Computed values

Ga3AlN4 (Pm) by perturbation theory (r2SCAN) → electronic permittivity, as AMSET was given it 5.1